Within DFT (LDA), Hf2S (P-3m1, no. 164) is found to have a density of states within about 0.4 eV of the Fermi energy of 0.325 states/eV per atom.
Within DFT-r2SCAN, Ta3NbV2C6 (P3m1) is found to have a density of states within about 0.4 eV of the Fermi energy of 0.393 states/eV per atom.
YScB4 (Pmmm, no. 47) (1 + 1 superlattice) was studied in HSEsol, where its density of states within about 0.4 eV of the Fermi energy equals 0.243 states/eV per atom.
YZrSb (P4/nmm) was studied in DFT-HSE06, where its density of states within about 0.4 eV of the Fermi energy equals 0.657 states/eV per atom.
Y3GeTe2 (C2/m) was studied in DFT-PBEsol, where its density of states within about 0.4 eV of the Fermi energy equals 0.337 states/eV per atom.
Within DFT-PBEsol, CoCd2O3 (Cc) (remark: not the ground state) is found to have a density of states within about 0.4 eV of the Fermi energy of 0.462 states/eV per atom, a spin polarization P close to the Fermi level of -84.40 % and a maximum local spin moment of 2.454 μB.
Within r²SCAN-L, Ta2HfAl9 (Fmmm, no. 69) is found to have a density of states within about 0.4 eV of the Fermi energy of 0.236 states/eV per atom.
Within DFT-HSE06, SrGe (P21/m, no. 11) is found to have a density of states within about 0.4 eV of the Fermi energy of 0.296 states/eV per atom.